formula & system & theory & remark & result \\
\hline
GaN:Ca,Ti (16.7 and 16.7 cat%, respectively), layered hexagonal structure with the layers fixed flat & stress-free, one quasi-random Ga32Ca8Ti8N48 cell & r²SCAN+rVV10 & not checked against measurements & unit-cell parameter a 3.449 angstrom; lattice constant c 4.605 angstrom \\
amorphous ternary oxide containing indium and gallium in a mole ratio of 1 to 5 & metal with a share of the trapped electrons at an O vacancy (charge 0) & HSE06 on r²SCAN geometries & such values missed their lab check; a learned potential made the glass; some sites include a lasting rearrangement of the glass & mean absolute ⁷¹Ga quadrupolar coupling constant C_Q over 12 sites where that atom is Ga 23.3 MHz; min abs(C_Q) of ⁷¹Ga for 12 sites with Ga as that atom 9.7 MHz; largest absolute ⁷¹Ga NQCC (C_Q) across 12 sites where that atom is Ga 35.5 MHz; standard deviation (1σ) of the magnitude of the ⁷¹Ga quadrupolar coupling constant C_Q over 12 sites where that atom is Ga 8.2 MHz; size of the quadrupole coupling C_Q of ⁷¹Ga (mean over the 8 sites where it's bonded to 3 O) 24.2 MHz; size of the quadrupole coupling C_Q of ⁷¹Ga (mean over the 4 sites where it's bonded to 4 O) 21.7 MHz \\